Simulation summary

With r2SCAN, we obtain for WTa<sub>3</sub>B<sub>4</sub> (space group Amm2, No. 38) a lowest plasmon energy of 22.90 eV and a spectral width of the hyperbolic regime of 0.00 eV.
With r2SCAN, we obtain for Ir<sub>5</sub>Sc<sub>2</sub>P<sub>2</sub> (space group P4/mmm, No. 123) a lowest plasmon energy of 23.88 eV and a spectral width of the hyperbolic regime of 0.00 eV.
With r2SCAN, we obtain for Al<sub>5</sub>Ru<sub>6</sub>W (space group Cmmm, No. 65) a lowest plasmon energy of 23.62 eV and a spectral width of the hyperbolic regime of 0.00 eV.
Calculations on Sb2AsTe (space group R-3m) with r2SCAN+rVV10 yield a lowest plasmon energy of 5.72 eV and a spectral width of the hyperbolic regime of 0.00 eV.
With r2SCAN, we obtain for AuNb<sub>2</sub>Zr<sub>2</sub> (space group I4/mmm, No. 139) a lowest plasmon energy of 11.11 eV.
With r2SCAN, we obtain for NiCo<sub>7</sub>Si<sub>16</sub> (space group Fm-3m, No. 225) a lowest plasmon energy of 20.41 eV.
With r2SCAN, we obtain for Ga<sub>2</sub>V<sub>6</sub>C (space group I4/mmm, No. 139) a lowest plasmon energy of 17.49 eV and a spectral width of the hyperbolic regime of 0.00 eV.
With r2SCAN, we obtain for Pt2Si2Tb (space group I4/mmm) a lowest plasmon energy of 15.34 eV.
With r2SCAN, we obtain for Hf<sub>8</sub>C<sub>3</sub>N<sub>2</sub> (space group C2/m, No. 12) a lowest plasmon energy of 18.88 eV and a spectral width of the hyperbolic regime of 0.00 eV.
Calculations on Zn<sub>3</sub>PtAc<sub>2</sub> (space group Pmm2, No. 25) with r2SCAN yield a lowest plasmon energy of 11.13 eV.
With r2SCAN, we obtain for InPt<sub>2</sub>Ba<sub>2</sub> (space group C2/c, No. 15) a lowest plasmon energy of 9.60 eV and a spectral width of the hyperbolic regime of 0.00 eV.
With r2SCAN, we obtain for Pt<sub>3</sub>Ge (space group I4/mcm, No. 140) a lowest plasmon energy of 23.33 eV and a spectral width of the hyperbolic regime of 0.00 eV.
With r2SCAN, we obtain for Nb<sub>7</sub>S<sub>8</sub> (space group P3m1, No. 156) a lowest plasmon energy of 21.94 eV and a spectral width of the hyperbolic regime of 0.00 eV.
With r2SCAN, we obtain for GaZr<sub>3</sub>C<sub>2</sub> (space group P6<sub>3</sub>/mmc, No. 194) a lowest plasmon energy of 17.30 eV and a spectral width of the hyperbolic regime of 0.00 eV.
With r2SCAN, we obtain for Ga<sub>16</sub>Ir<sub>7</sub>Ti<sub>6</sub> (space group Fm-3m, No. 225) a lowest plasmon energy of 18.81 eV.
Calculations on Rh<sub>2</sub>BaGe<sub>2</sub> (space group I4/mmm, No. 139) with r2SCAN yield a lowest plasmon energy of 11.39 eV and a spectral width of the hyperbolic regime of 0.00 eV.